First-principles data

We ran r2SCAN on AlLaMnNi3 (P-6m2, no. 187) and found that its resistivity times mean free path along worst axis is 22.9 ×10⁻¹⁶ Ω m² and its spin polarisation of current is -8 %. When Br7Ce2Cs (Pnma, no. 62) is calculated with r²SCAN+U, the formation energy is -2.24 eV per atom. When CuH4La (P21/m, no. 11) is calculated with r2SCAN, the formation energy is -0.45 eV per atom. When Se3TiV (R-3, no. 148) is calculated with r2SCAN, the mean spins with what they induce (V) is 2.69 μB.